First-principles data

With optB86b-vdW on r²SCAN geometries, we obtain for K migration by the vacancy mechanism in Ti2AlC (P63/mmc) (on Al's site, paired with a vacancy of Al) (remark: not checked against measurements; a structure wasn't relaxed in its final electronic state) a solute-vacancy binding energy (positive if they attract) of 0.24 eV. With r2SCAN meta-GGA, we obtain for Os diffusion via vacancies in HfC (No. 225) (on the C sublattice, in a pair with one C vacancy) (remark: not checked against measurements) a solute-vacancy binding energy (positive if they attract) of 0.60 eV. Calculations on Nb diffusion via vacancies in TiAl₃ (No. 139) (starting from Nb_Al + V_Al, lowest-energy pair with Nb moved to the Ti site) with PBEsol on r²SCAN geometries (remark: not checked against measurements; the host rearranges differently round the pair and the lone vacancy) yield a solute-vacancy binding energy (positive if they attract) of 0.48 eV. With RPBE on r²SCAN geometries, we obtain for Os diffusion via vacancies in V₂AlC (No. 194) (on the Al sublattice, in a pair with one Al vacancy) (remark: not checked against measurements) a solute-vacancy binding energy (positive if they attract) of -0.03 eV. Calculations on Co migration by the vacancy mechanism in AuAl2 (Fm-3m) (on Al's site, paired with a vacancy of Al) with PBEsol on r²SCAN geometries (remark: not checked against measurements) yield a solute-vacancy binding energy (positive if they attract) of 0.60 eV. With optB86b-vdW on r²SCAN geometries, we obtain for Ru diffusion via vacancies in NiAl (No. 221) (starting from Ru_Al + V_Al, lowest-energy pair with Ru moved to the Ni site) (remark: not checked against measurements; a lower, disordered structure isn't counted) a solute-vacancy binding energy (positive if they attract) of 0.36 eV. Calculations on Ge diffusion via vacancies in Mo₃Si (No. 223) (on the Mo sublattice, in a pair with one Mo vacancy) with optB86b-vdW on r²SCAN geometries (remark: not checked against measurements) yield a solute-vacancy binding energy (positive if they attract) of 0.60 eV. Calculations on Ni diffusion via vacancies in VN (No. 187) (on the N sublattice, in a pair with one N vacancy) with PBEsol on r²SCAN geometries (remark: not checked against measurements) yield a solute-vacancy binding energy (positive if they attract) of 0.75 eV. Calculations on Nb diffusion via vacancies in CuAl₂ (No. 140) (on the Al sublattice, in a pair with one Al vacancy) with r2SCAN meta-GGA (remark: not checked against measurements) yield a solute-vacancy binding energy (positive if they attract) of 0.90 eV. With optB86b-vdW on r²SCAN geometries, we obtain for Re migration by the vacancy mechanism in MoSi2 (I4/mmm) (on Mo's site, paired with a vacancy of Mo) (remark: not checked against measurements; may not be converged with the cell's size; a structure wasn't relaxed in its final electronic state) a solute-vacancy binding energy (positive if they attract) of 0.15 eV. With RPBE on r²SCAN geometries, we obtain for La migration by the vacancy mechanism in TaN (P-6m2) (on Ta's site, paired with a vacancy of Ta) (remark: not checked against measurements; may not be converged with the cell's size; a structure wasn't relaxed in its final electronic state) a solute-vacancy binding energy (positive if they attract) of 1.88 eV. Calculations on Pd migration by the vacancy mechanism in ScAl (Pm-3m) (on Al's site, paired with a vacancy of Al) with optB86b-vdW on r²SCAN geometries (remark: not checked against measurements) yield a solute-vacancy binding energy (positive if they attract) of 0.21 eV. With RPBE on r²SCAN geometries, we obtain for La migration by the vacancy mechanism in Os (P63/mmc) (on Os's site, paired with a vacancy of Os) (remark: not checked against measurements; may not be converged with the cell's size) a solute-vacancy binding energy (positive if they attract) of 2.50 eV. With PBEsol on r²SCAN geometries, we obtain for Rh diffusion via vacancies in RuAl (No. 221) (on the Al sublattice, in a pair with one Al vacancy) (remark: not checked against measurements; a lower, disordered structure isn't counted; the vacancy wasn't relaxed in its final electronic state; in the lowest pair an atom of Ru has filled the Al vacancy and left its own site empty) a solute-vacancy binding energy (positive if they attract) of 0.83 eV. With PBEsol on r²SCAN geometries, we obtain for Mn migration by the vacancy mechanism in NbSi2 (P6222) (on Nb's site, paired with a vacancy of Nb) (remark: not checked against measurements) a solute-vacancy binding energy (positive if they attract) of 0.35 eV. With PBEsol on r²SCAN geometries, we obtain for Ag diffusion via vacancies in Mo₂C (No. 60) (on the Mo site, paired with a V_Mo, axes a < c < b) (remark: not checked against measurements) a solute-vacancy binding energy (positive if they attract) of 0.47 eV.